RPBE gives the Si$_\text{Sc}$ defect in scandium trialuminide (Pm$\bar{3}$m, cubic) (remark: not checked against measurements) a formation energy relative to that of Si's most stable site (extreme Al-rich limit, where a native defect costs no energy) of 0.36 eV, a formation energy relative to that of Si's most stable site (extreme Sc-rich limit, where a native defect costs no energy) of 3.33 eV and a formation energy relative to that of Si's most stable site (chemical potentials midway between their two extremes) of 1.84 eV. RPBE predicts that the Si$_\text{Al}$ defect in niobium trialuminide (I4/mmm, tetragonal) (4d Wyckoff site of Al, TiAl3 structure type, Pearson symbol tI8) (remark: not checked against measurements) has a formation energy relative to that of Si's most stable site (extreme Al-rich limit, where a native defect costs no energy) of 0.00 eV, a formation energy relative to that of Si's most stable site (extreme Nb-rich limit, where a native defect costs no energy) of 0.00 eV and a formation energy relative to that of Si's most stable site (chemical potentials midway between their two extremes) of 0.00 eV.